DFT results

Compound; System; Functional; Remark; Result
O-site N dopant in low-density a-InGaZnO4 (4.75 g/cc); parent site O, CN = 3: Ga (1.83 Å), Zn (2.00 Å), In (2.06 Å); HSE06 (relaxed in HSE06); "a learned potential made the glass; not checked against measurements, and a related check on crystals missed; one site in one model"; "transition level below conduction band (+1/0) 1.43 eV; transition level below conduction band (0/-1) 0.55 eV; transition level above valence band (+1/-1) 1.77 eV; transition level above valence band (+1/0) 1.33 eV; transition level above valence band (0/-1) 2.21 eV"
polar orthorhombic (Pca21) ZrO2 with Y on 6.25% of the cation sites and Nb on 6.25% of the cation sites; (001) layer strained biaxially by +2%, random alloy modelled by a single Zr28Y2Nb2O64 SQS, no domain walls, long axis as 1 and polarization direction as 3, fluorite taken as the nonpolar reference; DFT (r2SCAN); not checked against measurements; piezoelectric constant d33,f of a clamped film (along its normal) -8.03 pm/V